Task: estimate the r²SCAN ΔSCF result for an oxygen–tin defect pair (O_C–Sn_C) in C [Fd-3m, no. 227] (charge +2, atom: Sn with 6 C at 1.87 to 2.57 Å and 1 O at 1.93 Å, part of the defect) (remark: such values missed their lab check, which had only other elements; one k-point can split like atoms by about 0.3 eV).
Answer: Sn 3d XPS chemical shift vs. Sn on the C site (q = 0) 2.76 eV, Sn 3d BE shift due to initial-state effects, relative to the Sn-on-C defect at q = 0 2.62 eV and final-state screening term in ΔEB(Sn 3d) relative to Sn_C(q = 0) 0.14 eV

Task: estimate the DFT (r2SCAN) result for a Si dangling bond (backed by three O) with As in place of the Si near the interface of SiO2 on Si(110) (z = 4.3 Å into amorphous SiO2, with z = 0 at interface 2) (remark: one site in one model; not checked against measurements).
Answer: passivation reaction energy (negative if exothermic) exchanging atoms with grey As and Si (Fermi level at mid-gap of Si) 2.02 eV